Calculated properties

At the transition-state theory on r²SCAN-D4//PBE0-D3(BJ) level, the gas-phase reaction In(iPr-amd) + H2O → In(OH) + HiPr-amd (iPr-amd: N,N'-diisopropylacetamidinato) (remark: not checked against measurements; the saddle lies below the separated products; the reactants first form a complex; the barrier from the reactants' complex may be much higher) shows a base-10 logarithm of the per-molecule reaction rate in s⁻¹ at 200 °C and p(co-reactant) = 100 Pa of 4.8, a base-10 logarithm of the per-molecule reaction rate in s⁻¹ at 300 °C and p(co-reactant) = 100 Pa of 4.2 and a base-10 logarithm of the per-molecule reaction rate in s⁻¹ at 400 °C and p(co-reactant) = 100 Pa of 3.8.